Q: What does DFT (LDA) give for polar orthorhombic (Pca2_1) HfO₂, Al on 12.5% of cation sites, Ge on 6.25% of cation sites, compensating O vacancies on 3.12% of O sites (stress-free, one Hf₂₆Al₄Ge₂O₆₂ SQS, monodomain, 1 = long axis, 3 = polarization direction with fluorite as the nonpolar reference) (remark: not checked against measurements; the polar phase is strongly distorted)?
A: The d33,f (clamped film, along c) is -2.04 pm/V.